First-principles data

orthorhombic Mn1 Ni5 Rh1 Ta1 (Pmmm, orthorhombic), -1.6% uniaxial strain along [010] by PET-OMat-S (machine-learned potential) -> mean atomic volume 12.2 Å³/atom